{"formula": "Ag3Ta7O19", "sg": "#176", "xc": "r²SCAN+rVV10", "average volume per atom [Å^3/atom]": 12.0}
{"formula": "VMnB3", "sg": "#63", "xc": "r2SCAN", "crystal density [g/cm³]": 5.73, "energy relative to competing phases [meV per atom]": -2, "cohesive energy (E_coh) [eV atom⁻¹]": 5.97, "Fermi-level density of states [per eV per atom]": 0.33}